Compound & Symmetry & System & experiment & Method & Remark & ΔE_f [eV per atom] \\
\hline
HfSnH4 & R-3m & - & - & PBEsol & - & -0.02 \\
ordered In0.5Ga0.5Sb & P3m1, no. 156 & SL with (m, n) = (4, 4) & - & PET-MAD-S 1.6 (machine-learned potential) & - & -0.20 \\
MnFe3Pt2Ni2 & Amm2 & - & - & PBE & doubtful: it includes the strain energy of another functional's geometry & -0.09 \\
GaS & - & two-dimensional crystal & - & PBE+D3 & doubtful: it includes the strain energy of another functional's geometry & -0.72 \\
IrNiPtCu3 & P3m1, no. 156 & SL with (m, n) = (1, 1) & - & AM05 & doubtful: it includes the strain energy of another functional's geometry & 0.05 \\
ordered W0.5Mo0.5Ru3 & P-6m2, no. 187 & - & - & RPBE & doubtful: it includes the strain energy of another functional's geometry & -0.06 \\
AlVO4 & P63mc, no. 186 & - & - & MS2 & doubtful: it includes the strain energy of another functional's geometry & -2.74 \\
MgSnO3 & R3m, no. 160 & - & - & SevenNet-0+D3(BJ) (machine-learned potential) & - & -2.06 \\
In2GaAlO6 & R3 & - & - & PBE & - & -1.93 \\
TiSiS4 & Cmmm, no. 65 & - & - & LAK & doubtful: it includes the strain energy of another functional's geometry & -0.85 \\
RbLaHf2O6 & Amm2, no. 38 & - & - & PBE & - & -3.29 \\
TaNbW2Mo2 & Aem2 & 2 + 2 superlattice & - & SevenNet-l3i5 (machine-learned potential) & - & -0.11 \\
CoNiCu2Al4 & P4/mmm & 2 + 2 superlattice & - & PET-OMat-S (machine-learned potential) & - & -0.43 \\
Cd3HgSe2Te2 & P3m1 & - & - & PBEsol & - & -0.38 \\
Na2BiSbS3Te & Cm & 2 + 2 superlattice & - & PBE & - & -0.63 \\
GeSb2Te4 & - & two-dimensional crystal & - & rev-vdW-DF2 & - & -0.06 \\
FeRuCo3Ni3 & Pmm2 & 2 + 2 superlattice & - & PET-OMat-S (machine-learned potential) & - & 0.05 \\
Fe2SbSe & P-6m2, no. 187 & - & - & MACE-MPA-0 (machine-learned potential) & - & 0.03 \\
NbMoNi6 & P21/m & 2 + 2 superlattice & - & PET-OMat-S (machine-learned potential) & - & -0.20 \\
Al2NP & P3m1, no. 156 & - & - & PET-MAD-S 1.6 (machine-learned potential) & - & -0.82 \\
Al3Ga3P4As2 & Cm, no. 8 & SL with (m, n) = (1, 1) & - & PBEsol+D3 & - & -0.44 \\
CuZnO2 & P3m1, no. 156 & - & - & MACE-MPA-0 (machine-learned potential) & - & -1.03 \\
HfTiPdZn & P4mm, no. 99 & SL with (m, n) = (1, 1) & - & MACE-MPA-0 (machine-learned potential) & - & -0.37 \\
ordered Ta0.5Nb0.5C & P-3m1, no. 164 & - & - & PBE & - & -0.57 \\
ErAu & Cmcm, no. 63 & - & - & PBEsol & - & -0.90 \\
ordered MgS0.5Se0.5 & R3m, no. 160 & - & - & SevenNet-0 (machine-learned potential) & - & -1.33 \\
WVSeSTe2 & P3m1, no. 156 & SL with (m, n) = (1, 1) & - & vdW-DF-C09 & - & -0.48 \\
ordered Ta0.5Nb0.5N & Imm2, no. 44 & SL with (m, n) = (1, 1) & - & SCAN & doubtful: it includes the strain energy of another functional's geometry & -1.29 \\
TaVNb2As2P2 & Pmm2, no. 25 & SL with (m, n) = (1, 1) & - & PBE & - & -0.74 \\
Be2YNbSi2 & P-3m1, no. 164 & - & - & PBE & - & -0.56 \\
TiTaMo & Imma, no. 74 & - & - & PBEsol & - & -0.06 \\
millerite (NiS) & - & - & formation enthalpy -82 kJ/mol (millerite, 298.15 K) & WC & doubtful: it includes the strain energy of another functional's geometry & -0.47 \\